Calculated properties

HSE06+D3 gives C6H10INPbS2 (P-1) an atomic volume of 12.8 A^3/atom. DFT-r2SCAN gives ordered Cd0.25Hg0.75Te (Pmn21) an atomic volume of 35.6 A^3/atom. TM predicts that K3Tl2AuO2Te (P-4m2) has an atomic volume of 28.3 A^3/atom. GFN1-xTB (tight binding) predicts that W2SSe3 (P3m1) has an atomic volume of 18.3 A^3/atom.